| crystal | system | method | remark | result |
|---|---|---|---|---|
| alpha-quartz germanium oxide | interstitial bromine ($\mathrm{Br_{i}}$), in the lowest form on its migration path | r2SCAN | a rival form or path lies close; not checked against measurements | relaxation volume (charge -1, Fermi level at the valence band top) 44.4 Å³; relaxation volume (charge -1, Fermi level at the conduction band bottom) 37.7 Å³ |
| amorphous indium zinc oxide with an atomic In:Zn ratio of 1:3 | Zn atom (bonded to 4 O at 2.00 to 2.06 Å), defect-free, quenched sample 7 | r2SCAN | such values missed their lab check; a learned potential made the glass | quadrupole coupling C_Q of ⁶⁷Zn 33.1 MHz; field-gradient asymmetry η 0.11 |
| β-trisilicon tetranitride | aluminum on the silicon site next to boron on the silicon site (AlSi–BSi), in its lowest form at each charge | HSE06 | not checked against measurements | relaxation volume (charge -1, Fermi level at the valence band top) -2.2 Å³; relaxation volume (charge -1, Fermi level at the conduction band bottom) -4.4 Å³ |
| HCHO* → CH$_{2}$* + O*, Ru(0001), 3.1 Me-amd nm⁻² precoverage | 1.59 nm² cell, Me-amd: N,N'-dimethylacetamidinate | harmonic transition-state theory on rev-vdW-DF2 | this method missed its lab check on clean surfaces' barriers | log10 of the forward rate constant in s⁻¹ (200 °C) 3.7; log10 of the forward rate constant in s⁻¹ (300 °C) 5.3; log10 of the forward rate constant in s⁻¹ (400 °C) 6.5; log10 of the backward rate constant in s⁻¹ (300 °C, per site at unit coverages) -4.7 |
| the aqueous cleavage of the B-O bond of B(OH)2-OSi(OH)3 (a cluster model of borosilicate glass) by OH⁻ | 2 further explicit waters, etchant at 1 mol/L, associative path | DLPNO-CCSD(T)/CBS//B3LYP-D4 plus ωB97M-V/SMD solvation | this method missed its lab check; the change with temperature is unreliable | log10 of the Eyring rate per bond in s⁻¹ (80 °C, 1 mol/L of etchant) 5.0 |
| rupture of the Si-N bond of Si(NHSiH$_{3}$)(NH$_{2}$)$_{2}$-NHSiH$_{3}$ (cluster model of silicon nitride) in aqueous solution by the anion HO$_{2}$⁻ with its O-O bond kept | 3 further explicit waters, etchant at 1 mol/L, associative path | PBE0-D3(BJ)/SMD//B3LYP-D4 | this method missed its lab check; ωB97M-V's Si-N barriers are far below those from measured etch rates | Gibbs energy barrier at 25 °C (largest rise from the reactants or any minimum reached first) 50.3 kJ/mol; log10 of the Eyring rate per bond in s⁻¹ (25 °C, 1 mol/L of etchant) 4.0 |
| low-cristobalite SiO$_{2}$(101) (single-silanol coverage: 4.9 nm⁻²) | band of the O-H stretch of OH bonded to Si (2 modes per cell) at the reacting site after the step Ga-O-H* + HfCl4 → Ga-O-HfCl3* + HCl (earlier: GaMe3 binds at O-H and loses Me as CH4, then H2O replaces the grafted group's Me with OH, releasing CH4 (twice)), 1.6 nm² cell | PBEsol | not checked against measurements; another conformer than in r2SCAN+rVV10; the product may have lower forms | infrared intensity (per cell, field normal to the surface) 9.4 km/mol |
| amorphous HfO2 with 6.7 OH per nm² | surface Hf atom (bonded to 6 O, and to O of the adsorbate; 3.1 Å below the adsorbate-free surface's top heavy atom) beside intact adsorbed SOCl2, coverage 0.84 per nm² | PBEsol ΔSCF on r²SCAN+rVV10 geometries | its lab check passed, but had no case like this; one small patch, and a learned potential made the glass; at best metastable, as a reacted form is lower; less sure for a transition metal in a compound | core-level Hf 4f7/2 binding-energy shift (relative to the substrate's own line) 0.38 eV |
| fluorinated bixbyite In2O3(111), with 3.4 F per nm² | reaction In* + 3 F* + H2O(g) → In vacancy + InF2(OH)(g) + HF(g) at a top In atom (originally bonded to 3 O and 3 F), 1.78 nm² cell | RPBE//r²SCAN+rVV10 | r2SCAN+rVV10 missed its lab check on which materials etch | overall reaction energy per atom removed 4.12 eV |
| single Y adatom on monolayer WSe$_{2}$ | - | rev-vdW-DF2 | the same calculation in r2SCAN+rVV10 missed its lab check on barriers; a closer site of lower spin may have been missed; assumes that the spin changes freely along the path | hopping diffusion barrier in the easiest direction 0.459 eV |
| amorphous InGaZnO$_{4}$ cooled from the melt at 3 K/ps | metal atom (of those within 4 Å) whose 1s level changes most at an O vacancy (charge +2) | r²SCAN ΔSCF | not checked against measurements; a learned potential made the glass; without the cell's charged background, about 0.2 eV higher per unit of positive charge; some sites include a lasting rearrangement of the glass | core-level In 3d binding-energy shift (relative to its element's mean in the defect-free film, mean over 15 sites where that is In) 0.31 eV; core-level In 3d binding-energy shift (relative to its element's mean in the defect-free film, lowest of 15 sites where that is In) -0.02 eV; core-level In 3d binding-energy shift (relative to its element's mean in the defect-free film, highest of 15 sites where that is In) 0.94 eV; core-level In 3d binding-energy shift (relative to its element's mean in the defect-free film, mean over the 5 sites where it's bonded to 4 O) 0.42 eV; core-level In 3d binding-energy shift (relative to its element's mean in the defect-free film, mean over the 7 sites where it's bonded to 5 O) 0.28 eV; core-level In 3d binding-energy shift (relative to its element's mean in the defect-free film, mean over the 3 sites where it's bonded to 6 O) 0.22 eV |
| reaction Ir(MeCp)(cod)* → Ir(cod)* + (MeCp)* on Ir(211) precovered with 7.7 O per nm² | 1.82 nm² cell, cod: 1,5-cyclooctadiene | r²SCAN+rVV10//rev-vdW-DF2 | the same calculation in rev-vdW-DF2 missed its lab check on clean surfaces' barriers; an adsorbed state may be short-lived; the top lies below the separated reactants or products | activation barrier from the adsorbed reactant -0.15 eV |